Simulation summary

2×1-reconstructed clean Si(001), reaction Si2H6(g) → Si2H5* + H* (dissociative adsorption; Si2H5 goes to the C atom and H to the Si atom) at the two atoms of one dimer (bare Si and bare C), 2.36 nm² cell by r2SCAN+rVV10 (remark: not checked against measurements) -> E_ads of the unreacted molecule (negative = bound) -0.45 eV, reaction energy from separated reactants to product -2.43 eV
Si0.5Ge0.5(100)-2×1 capped with one F per dimer atom, etch step (*Si)2(*SiF)GeF + HF(g) → (*Si)(*SiF)GeF2 + *SiH (HF breaking the Ge-Si back bond), at a site where one Ge atom starts bonded to F at 1.74, Si at 2.40, Si at 2.41, Si at 2.46 Å, 1.22 nm² cell by ωB97M-V//r2SCAN+rVV10 (remark: not checked against measurements; one random arrangement of the alloy) -> adsorption energy E_ads prior to reaction, with negative values for exothermic adsorption -0.57 eV, reaction energy relative to the separated reactants 0.01 eV
pristine anatase TiO2(001), etch step CH3F(g) → CH3 (on 1 O) + F (on 1 Ti) (CH3F breaking its C-F bond), 1.28 nm² cell by RPBE//r2SCAN+rVV10 (remark: not checked against measurements) -> adsorption energy E_ads prior to reaction, with negative values for exothermic adsorption -0.21 eV, reaction energy relative to the separated reactants -1.95 eV
monoclinic HfO2(-111) ALD starting surface with 2.3 terminal hydroxyls and 2.3 bridging hydroxyls (OH) per nm², reaction O-H* + MoF6 → O-MoF5* + HF (first ligand exchange), 1.31 nm² cell by HSE06-D3(BJ)//r2SCAN+rVV10 (remark: not checked against measurements; other bonds change too) -> E_ads of the unreacted molecule (negative = bound) -2.60 eV, energy change on going from the separated reactants to the separated products -2.91 eV, E_rxn with the gaseous product still adsorbed, relative to the separated reactants -2.50 eV
H-saturated Si(100)-(2×1) dimer surface, one H per dimer atom, reaction Si-H* + SiPh(OMe)3 → Si-SiPh(OMe)2* + MeOH (ligand exchange on a hydrogen-ended surface), 1.18 nm² cell by rev-vdW-DF2//r2SCAN+rVV10 (remark: not checked against measurements) -> E_ads of the unreacted molecule (negative = bound) -0.53 eV, energy change on going from the separated reactants to the separated products 0.48 eV, E_rxn with the gaseous product still adsorbed, relative to the separated reactants 0.18 eV, E_des of the gaseous product 0.30 eV
(101) surface of α-cristobalite SiO2 with a single-silanol density of 4.9 nm⁻², etch step (*O)3Si(CH3) + HF(g) → (*O)3SiF + CH4(g) (HF replacing CH3), 1.63 nm² cell by HSE06-D3(BJ)//r2SCAN+rVV10 with a CCSD(T) cluster correction (remark: not checked against measurements) -> adsorption energy ΔE_ads of the unreacted species (more negative = more strongly bound) -0.58 eV, ΣE(isolated products) − ΣE(isolated reactants) -1.40 eV, energy of reaction from infinitely separated reactants to surface-bound products prior to desorption -1.49 eV, desorption energy of the gas-phase product 0.09 eV
β-Si3N4(0001) with a NH2 coverage of 6.0 nm⁻² and a NH coverage of 6.0 nm⁻², etch step (*N)2(*NH)Si(NH2) + SF4(g) → (*N)2(*NH)SiF + SF3(NH2)(g) (SF4 replacing NH2), 1.50 nm² cell by r2SCAN+rVV10 (remark: not checked against measurements) -> adsorption energy E_ads prior to reaction, with negative values for exothermic adsorption -0.67 eV, energy change of reaction, separated reactants to products after desorption -1.48 eV, energy change from the separated reactants to the products as adsorbed, desorption not included -2.27 eV, desorption energy (E_des) of the gas-phase product 0.78 eV
α-AlF3 (11-20), ligand transfer F* + Al(CH3)3 → CH3* + AlF(CH3)2, which hands CH3 to a top Al atom (originally bonded to 5 F), 1.39 nm² cell by rev-vdW-DF2//r2SCAN+rVV10 (remark: not checked against measurements) -> adsorption energy E_ads prior to reaction, with negative values for exothermic adsorption -1.71 eV, energy change of reaction, separated reactants to products after desorption -0.35 eV, energy change from the separated reactants to the products as adsorbed, desorption not included -1.91 eV, desorption energy (E_des) of the gas-phase product 1.56 eV
otherwise H-saturated Ge(110), reaction AsH3(g) → AsH2* + H* (dissociative adsorption) at two bonded surface atoms (bare Ge and bare Ge), 1.36 nm² cell by HSE06-D3(BJ)//r2SCAN+rVV10 with a CCSD(T) cluster correction (remark: not checked against measurements) -> E_ads of the unreacted molecule (negative = bound) -0.73 eV, reaction energy from separated reactants to product -1.95 eV
fluorinated α-phase Al2O3(0001) with 10.2 F per square nanometre, ligand transfer F* + AlCl(CH3)2 → Cl* + AlF(CH3)2, which hands Cl to a top Al atom (originally bonded to 2 O and 2 F), 1.37 nm² cell by RPBE//r2SCAN+rVV10 (remark: not checked against measurements; the starting site has a lower form) -> adsorption energy E_ads prior to reaction, with negative values for exothermic adsorption -0.76 eV, energy change of reaction, separated reactants to products after desorption 0.04 eV, energy change from the separated reactants to the products as adsorbed, desorption not included -0.78 eV, desorption energy (E_des) of the gas-phase product 0.82 eV
hydroxylated hexagonal La2O3(0001), with 10.0 OH per nm², reaction O-HfCl3* + H2O → O-HfCl2(OH)* + HCl (co-reactant's ligand exchange; following O-H* + HfCl4 → O-HfCl3* + HCl; the grafted Hf is bonded to one O and two OH of the surface), 1.20 nm² cell by HSE06-D3(BJ)//r2SCAN+rVV10 (remark: not checked against measurements) -> E_ads of the unreacted molecule (negative = bound) -0.93 eV, energy change on going from the separated reactants to the separated products 0.70 eV, E_rxn with the gaseous product still adsorbed, relative to the separated reactants 0.08 eV, E_des of the gaseous product 0.61 eV
clean InP(110), reaction AsH2C(CH3)3(g) → AsHC(CH3)3* + H* (dissociative adsorption; AsHC(CH3)3 goes to the In atom and H to the P atom) at two bonded surface atoms (bare In and bare P), 1.47 nm² cell by RPBE//r2SCAN+rVV10 (remark: not checked against measurements) -> binding energy of the reactant to the surface (negative if bound) -0.12 eV, reaction energy ΔE (separated reactants → product) -0.26 eV
clean NiSi(010) (Pnma setting, b the shortest axis), etch step HF(g) → F (on 1 Si) + H (on 1 Si) (HF breaking its H-F bond), 1.13 nm² cell by r2SCAN+rVV10 (remark: not checked against measurements; the surface is metastable, as it has a lower form) -> adsorption energy E_ads prior to reaction, with negative values for exothermic adsorption -0.36 eV, reaction energy relative to the separated reactants -2.55 eV
unterminated a-InGaZnO4 slab, etch step Cl2(g) → Cl (on 1 O) + Cl (on 1 Zn) (Cl2 breaking its Cl-Cl bond), 1.16 nm² cell by rev-vdW-DF2//r2SCAN+rVV10 (remark: not checked against measurements; one patch of a glass that a learned potential made) -> adsorption energy ΔE_ads of the unreacted species (more negative = more strongly bound) -0.58 eV, product energy relative to the separated reactants -1.09 eV
hydroxylated monoclinic ZrO2(001), with 7.5 bridging OH per nm², reaction O-H* + Zr(NMe2)4 → O-Zr(NMe2)3* + HNMe2 (first ligand exchange), 1.07 nm² cell by HSE06-D3(BJ)//r2SCAN+rVV10 (remark: not checked against measurements; crowded by its periodic images) -> E_ads of the unreacted molecule (negative = bound) -2.49 eV
clean GaN(000-1) surface with gallium adatoms in a (2×2) arrangement, reaction N2H4(g) → N2H3* + H* (dissociative adsorption; N2H3 goes to the Ga adatom and H to the N rest atom) at an adatom and the nearest rest atom (bare Ga and bare N), 1.05 nm² cell by RPBE//r2SCAN+rVV10 (remark: not checked against measurements) -> E_ads of the unreacted molecule (negative = bound) -1.08 eV, reaction energy from separated reactants to product -2.25 eV
Ge(001)-(2×1):H surface, apart from the reacting sites, reaction SiH4(g) → SiH3* + H* (dissociative adsorption; SiH3 goes to the Ge atom and H to the Sn atom) at the two atoms of one dimer (bare Ge and bare Sn), 2.56 nm² cell by rev-vdW-DF2//r2SCAN+rVV10 (remark: not checked against measurements) -> E_ads of the unreacted molecule (negative = bound) -0.25 eV, reaction energy from separated reactants to product -0.93 eV